First-principles data

HfZr2TiSi8 [Amm2]
functional: PET-OMAD-S (machine-learned potential)
volume: 15.6 Å³/atom

InNaClI [P4/mmm]
functional: revPBE
volume: 38.0 Å³/atom